* La12SnSi5 (Immm): DFT-r2SCAN average Bader charge of La 0.87 e, average Bader charge of Sn -2.06 e, average Bader charge of Si -1.67 e
* AcFeHfO5 (C2/c): r2SCAN+U average Bader charge of Fe 1.80 e, average Bader charge of Ac 2.34 e, average Bader charge of Hf 2.72 e, average Bader charge of O -1.37 e
* LaSnSb2 (P4/nmm): r2SCAN+rVV10 average Bader charge of La 1.47 e, average Bader charge of Sn 0.03 e, average Bader charge of Sb -0.75 e
* HfBe13 (Fm-3c): DFT-r2SCAN average Bader charge of Hf 1.56 e, average Bader charge of Be -0.12 e
* Hf4ZnC2P (P-6m2): DFT-r2SCAN average Bader charge of Hf 1.78 e, average Bader charge of Zn -1.10 e, average Bader charge of C -2.22 e, average Bader charge of P -1.59 e
* Ni4ZnGa (C2/m): DFT-r2SCAN average Bader charge of Ni -0.15 e, average Bader charge of Zn 0.27 e, average Bader charge of Ga 0.35 e
* AgIn5Se4S4 (P-42m): r2SCAN+rVV10 average Bader charge of Ag 0.29 e, average Bader charge of In 1.22 e, average Bader charge of Se -0.70 e, average Bader charge of S -0.90 e
* BaCmAgPo3 (Cmcm): r2SCAN+rVV10 average Bader charge of Ba 1.38 e, mean net atomic charge of curium from Bader analysis 1.57 e, average Bader charge of Ag -0.07 e, average Bader charge of Po -0.96 e
* Ce4ZrO10 (R-3m): DFT-r2SCAN average Bader charge of Ce 2.40 e, average Bader charge of Zr 2.71 e, average Bader charge of O -1.23 e
* V3Zn3Al (P63/m): DFT-r2SCAN average Bader charge of V 0.37 e, average Bader charge of Zn -0.40 e, average Bader charge of Al 0.09 e
* KTiIO6 (P312): DFT-r2SCAN average Bader charge of K 0.90 e, average Bader charge of Ti 2.35 e, average Bader charge of I 3.63 e, average Bader charge of O -1.15 e
* Au10Ga2Bi (P-1): DFT-r2SCAN average Bader charge of Au -0.22 e, average Bader charge of Ga 0.75 e, average Bader charge of Bi 0.69 e
* Sc2HfInC (P4/mmm): DFT-r2SCAN average Bader charge of Sc 1.52 e, average Bader charge of Hf 1.34 e, average Bader charge of In -1.99 e, average Bader charge of C -2.39 e
* HgUBr3 (R-3): r2SCAN+rVV10 average Bader charge of Hg 0.02 e, average Bader charge of U 1.97 e, average Bader charge of Br -0.66 e
* FeCo5Pt12 (Cmmm): DFT-r2SCAN average Bader charge of Fe 0.95 e, average Bader charge of Co 0.64 e, average Bader charge of Pt -0.35 e
* monostrontium ruthenate (P63mc): DFT-r2SCAN average Bader charge of Sr 1.67 e, average Bader charge of Ru 1.65 e, average Bader charge of O -1.11 e